gas-phase reaction GaCl2 → GaCl + Cl by a collision-limit estimate on ωB97M-V//PBE0-D3(BJ) (remark: not checked against measurements) → log₁₀ of the upper-bound high-pressure-limit rate coefficient in s⁻¹ at 200 °C -5.9, log₁₀ of the upper-bound high-pressure-limit rate coefficient in s⁻¹ at 300 °C -2.2, log₁₀ of the upper-bound high-pressure-limit rate coefficient in s⁻¹ at 400 °C 0.4
cyclo-[C(C(C)(CH))CHCHC(CH₂)CHCH] on Ru(0001) by optB88-vdW//rev-vdW-DF2 (remark: the same calculation in rev-vdW-DF2 missed its lab check) → ΔEf [CH₄(g)/H₂(g) reference] 8.83 eV
two-atom system of uncharged He and Ba in free space, lowest electronic state found, interaction energy divided by the bare nuclear Coulomb repulsion by scalar-relativistic r2SCAN (remark: not checked against measurements) → screening function φ(2.4 Å) 0.000677, screening function φ(2.6 Å) 0.000538, screening function φ(2.8 Å) 0.000460, screening function φ(3 Å) 0.000405, screening function φ(3.25 Å) 0.000339, screening function φ(3.5 Å) 0.000270
HfO₂ (polar orthorhombic Pca2₁) doped with In on 6.25% of the cation sublattice and charge-balanced by vacancies on 1.56% of O sites, fully relaxed, one Hf₃₀In₂O₆₃ special quasirandom structure (SQS), single-domain, x_1 along the long axis and x_3 along P, with P referenced to fluorite by HSE06 (remark: not checked against measurements) → piezoelectric coefficient e33 -1.11 C/m², piezoelectric coefficient e31 -1.66 C/m², piezoelectric coefficient e32 -1.20 C/m², piezoelectric coefficient e15 -0.22 C/m², piezoelectric coefficient e24 0.51 C/m²
dehydrated amorphous SiO₂ with strained, exposed Si and a free OH density of 1.4 nm⁻², loss peak (mostly the O-H stretch of OH bonded to Si) in the infrared difference spectrum (after less before, reacting groups only, field normal to the surface, 20 cm-1 line width) of the step O-H* + HfCl4 → O-HfCl3* + HCl, 1.5 nm² supercell by r2SCAN+rVV10 (remark: not checked against measurements; one small patch, and a learned potential made the glass; the product may have lower forms) → IR band strength lost per cell, taken as that of one line with the same peak amplitude 5.3 km/mol
NH₃ overlayer on the Al-terminated (110) face of γ-TiAl, 1.37 nm² surface supercell by rev-vdW-DF2 → Φ at 5.8 adsorbates per nm² 2.06 eV, average Bader charge per adsorbate at a coverage of 5.8 nm⁻² -0.19 e
polar orthorhombic (Pca21) HfO2 with Gd on 12.5% of the cation sites and compensating vacancies on 3.12% of the O sites, (001) film at +2% biaxial strain, one quasi-random Hf28Gd4O62 cell by r2SCAN+rVV10 → effective number of nearest neighbors of Gd 6.7, average bond length of Gd 2.335 Å, effective number of nearest neighbors of Hf 6.4, average bond length of Hf 2.133 Å, effective number of nearest neighbors of O 3.3, average bond length of O 2.147 Å
zinc blende AlN with Mg on 8.33% of the cation sites and Zr on 8.33% of the cation sites, stress-free, one quasi-random Al40Mg4Zr4N48 cell by LDA (remark: not checked against measurements) → cell length a 4.417 Å
the gas-phase dissociative ionization e⁻ + HfCl4(SMe2) → HfCl3(SMe2) + Cl⁺ + 2 e⁻ by PBE0-D3(BJ)//ωB97X-D3(BJ) (remark: not checked against measurements) → 0 K thermochemical limit for the reaction 18.04 eV
the gas-phase dissociative ionization e⁻ + Mo(iPr)Cl5 → Mo(iPr)Cl4⁺ (rearranged) + Cl + 2 e⁻ by PBE0-D3(BJ)//ωB97X-D3(BJ) (remark: not checked against measurements) → 0 K thermochemical limit for the reaction 8.97 eV
wurtzite AlN with 25% Mg and 12.5% Ta on the cation sublattice, (0001) thin film, in-plane biaxial strain +2%, one Al₃₀Mg₁₂Ta₆N₄₈ quasirandom supercell, homogeneous ferroelectric switching along the path through the planar h-BN-like configuration by HSE06 on r2SCAN+rVV10 geometries → computed electronic band gap (at the transition state) 1.67 eV
bare W(110) surface, reaction MoF6 → MoF5* + F* at a full inhibitor layer of pyridine (bound by pyridine → C5H4N* + ½ H2; 4.7 per nm²), 1.48 nm² surface unit cell by optB88-vdW//r2SCAN+rVV10 (remark: not checked against measurements; from a constrained structure, not a true saddle; other bonds change too; the inhibitors move aside, over an unknown barrier; the top may be a constrained point on the way into the layer) → saddle-point energy relative to the isolated reactants -0.56 eV, inhibitor-induced shift in transition-state energy (inhibited minus uninhibited surface, each at its best site) 2.15 eV